Compound  Symmetry  Case  Theory  Remark  Result
intermetallic NbRuRhPt  Pmmm, #47  -  LDA  -  density of states within about 0.4 eV of the Fermi level 0.635 states/eV per atom
cesium rhodium fluoride Cs3RhF6  R-3, #148  K-for-Cs substitution (KCs) (site 1 of 2), 1 in every 9 substituted  r2SCAN  doubtful: it relaxed to a cell whose proportions differ from the given one's by over 8%  substitution energy -0.5 eV
barium rhodium antimonide BaRh2Sb  R-3m, #166  (11-20) facet, 9.0 Å thick film  r2SCAN+rVV10+SOC  -  work function 3.4 eV
MnSbTe  P3m1, #156  isolated sheet, 3L  rev-vdW-DF2+SOC  -  density of states within about 0.2 eV of the Fermi level 0.573 states/eV per atom; largest spin moment on one atom 3.034 μB; largest orbital moment on one atom, in size 0.070 μB
Sn3Ge3Si2  Pmm2  Mn substituting for Si (next to 2 Ge and 2 Sn), 1 in 8  HSE06  doubtful: the moment doesn't fit the electron count, so bands are partly filled on this k-mesh  calculated gap between filled and empty levels 0.000 eV; net spin moment of the cell 3.749 μB; largest spin moment on one atom 4.165 μB
CaOCl  C2/m, #12  isolated sheet, 3L  r2SCAN+D3(BJ)  -  ionization potential 7.7 eV
HfNbPtS6  P3m1  -  r2SCAN+D3(BJ)-ATM+SOC  -  density of states within about 0.4 eV of the Fermi level 0.234 states/eV per atom
intermetallic AuAg2  I4/mmm, #139  Cu-for-Ag substitution (CuAg), 1 in every 18 substituted  LDA  -  density of states within about 0.4 eV of the Fermi level 0.273 states/eV per atom